Simulation summary

r²SCAN run on alpha-TeO2, -2.4% uniaxial strain parallel to [110] finished: hole mass (harmonic mean over directions) = 1.843 m_e, energy relative to the unstrained cell = 3.464 meV/atom, uniaxial stress, positive in tension = -2.843 GPa